Th₂IBrCl₆ in C2, no. 5 | r²SCAN+rVV10 | atomic volume: 31.4 A^3/atom